Computed values

* native copper oxide, modeled as Cu₂O(100) with 5.6 bridging OH groups per nm², versus amorphous SiO₂ with 4.1 OH groups per nm², initial uptake of MoOF4 with no inhibitor, under 10 Pa of precursor: transition-state theory on HSE06-D3(BJ)//r2SCAN+rVV10 (no better than guessing on published processes) (remark: r2SCAN+rVV10 missed its lab check on sticking probabilities; first steps on ideal surfaces, not a film's selectivity; one patch of a glass that a learned potential made; the slab has a lower form; this approach missed its lab check on selectivity) log10 of the uptake rate on oxidised Cu over that on SiO₂ at 250 °C 0.2, log10 of the uptake rate on oxidised Cu over that on SiO₂ at 400 °C 1.0, log10 of the uptake rate on oxidised Cu over that on SiO₂ at 550 °C 1.6